{"formula": "clean TiN(100) surface", "case": "reaction Ru(tmm)(CO)3 → Ru(tmm)(CO)2* + CO* (Ru(tmm)(CO)3 = tricarbonyl(trimethylenemethane)ruthenium) at a full inhibitor layer of 1-hexyne (bound by BuCCH → C6H9* + ½ H2; 5.6 per nm²), 1.78 nm² cell", "xc": "r²SCAN+rVV10", "remark": "a spectator ligand has slipped on or left its metal; an unconfirmed saddle; the inhibitors move aside, over an unknown barrier", "r‡(Ru–C) for the reacting atoms [Å]": 2.80, "r‡(C–Ti) for the reacting atoms [Å]": 3.33}
{"formula": "clean Ru(0001) surface", "case": "reaction Ru(chd)(CO)3 → Ru(chd)(CO)2* + CO* (Ru(chd)(CO)3 = tricarbonyl(1,3-cyclohexadiene)ruthenium) at a full inhibitor layer of bis(dimethylamino)dimethylsilane (bound by SiMe2(NMe2)2 → SiC6H17N2* + ½ H2; 1.9 per nm²), less one molecule per cell,, 1.57 nm² cell", "xc": "r²SCAN+rVV10", "remark": "an unconfirmed saddle", "transition-state Ru-C distance of the reacting pairs, shorter of the two [Å]": 2.08, "longer of the two Ru-C distances involved in the reaction at the transition state [Å]": 2.45}
{"formula": "clean W(110) surface", "case": "reaction Ru(tmm)(CO)3 → Ru(tmm)(CO)2* + CO* (Ru(tmm)(CO)3 = tricarbonyl(trimethylenemethane)ruthenium) at a full inhibitor layer of 3-hexyne (bound by hexyne → C6H9* + ½ H2; 3.4 per nm²), 1.48 nm² cell", "xc": "r²SCAN+rVV10", "r‡(Ru–C) for the reacting atoms [Å]": 2.74, "r‡(C–W) for the reacting atoms [Å]": 3.11}
{"formula": "clean Pt(111) surface", "case": "reaction Ru(tmm)(CO)3 → Ru(tmm)(CO)2* + CO* (Ru(tmm)(CO)3 = tricarbonyl(trimethylenemethane)ruthenium) at a full inhibitor layer of aniline (bound by aniline → aniline*; 1.8 per nm²), 1.67 nm² cell", "xc": "r²SCAN+rVV10", "remark": "the inhibitors move aside, over an unknown barrier", "r‡(Ru–C) for the reacting atoms [Å]": 2.45, "r‡(Ru–Pt) for the reacting atoms [Å]": 2.78, "r‡(C–Pt) for the reacting atoms [Å]": 2.05}